Simulation summary

Q: What does r2SCAN give for InAuSr [P-62m]?
A: The reflectivity for light of wavelength 450 nm is 53 %, the reflectivity for light of wavelength 550 nm is 58 %, the reflectivity for light of wavelength 633 nm is 66 % and the reflectivity for light of wavelength 650 nm is 66 %.

Task: estimate the r2SCAN result for TiTaInC [P-6m2].
Answer: reflectivity for light of wavelength 450 nm 49 %, reflectivity for light of wavelength 550 nm 46 %, reflectivity for light of wavelength 633 nm 46 % and reflectivity for light of wavelength 650 nm 47 %